Within r2SCAN+D3(BJ), Hf2VS6 (R-3) (at 2 GPa) is found to have a magnetization M of 0.1 μB/atom.

Within r²SCAN, Ag4Au3 (No. 71) (ε_[100] = +0.75%, uniaxial) is found to have a DOS near EF (about ±0.2 eV) of 0.248 states/eV per atom, an elastic strain energy of 0.180 meV per atom and an axial stress under uniaxial loading (tensile positive) of 0.526 GPa.